Calculated properties

HSE06 gives Rh<sub>5</sub>Pb (R32, #155) an electronic DOS in a window of about ±0.2 eV centered on the Fermi energy of 1.088 states/eV per atom.